First-principles data

r2SCAN gives Ga4Au3CuSc4 (No. 6) a density of 8.612 g/cm³, a mean nearest-neighbor separation of 2.643 Å, an a of 6.630 Å, a b of 4.317 Å, a c lattice constant of 7.499 Å and a β (conventional cell) of 90.04 °. r2SCAN predicts that FeTaHf2 (No. 69) has a density of 13.79 g/cm³, a mean nearest-neighbor separation of 2.782 Å and an avg. distance from Hf to its 13 NNs of 3.048 Å. r2SCAN predicts that Ni3CuCa8 (No. 6) has a density of 2.638 g/cm³, a mean nearest-neighbor separation of 2.741 Å, an a of 6.014 Å, a b of 4.023 Å, a c lattice constant of 14.58 Å and a β (conventional cell) of 90.02 °. HSE06 gives TaBaSbO6 (No. 149) a density of 6.262 g/cm³, a mean nearest-neighbor separation of 2.071 Å, an a of 5.359 Å, a c lattice constant of 5.715 Å, an avg. distance from Ta to its 6 NNs of 1.993 Å and an avg. distance from Sb to its 6 NNs of 1.988 Å. PBEsol predicts that Ag3CuPt8 (No. 115) has a density of 16.34 g/cm³, a mean nearest-neighbor separation of 2.729 Å, an a of 5.187 Å, a c lattice constant of 7.357 Å, an avg. distance from Ag to its 16 NNs of 3.081 Å and an avg. distance from Cu to its 16 NNs of 3.068 Å. r2SCAN gives Ti10TaNbSb4 (I-42m) a density of 7.242 g/cm³, a mean nearest-neighbor separation of 2.672 Å, an a of 7.373 Å, a c lattice constant of 10.46 Å, an avg. distance from Ta to its 14 NNs of 3.024 Å and an avg. distance from Nb to its 14 NNs of 3.025 Å. r2SCAN gives ordered Hf1.75Ti0.25Sn (No. 12) a density of 11.71 g/cm³, a mean nearest-neighbor separation of 2.883 Å, an a of 14.56 Å, a b of 4.970 Å, a c lattice constant of 8.609 Å and a β (conventional cell) of 126.2 °. PBEsol gives In10Li2PrLa (No. 139) a density of 7.093 g/cm³, a mean nearest-neighbor separation of 2.938 Å, an a of 6.700 Å, a c lattice constant of 15.04 Å, an avg. distance from La to its 12 NNs of 3.314 Å and an avg. distance from Pr to its 12 NNs of 3.283 Å.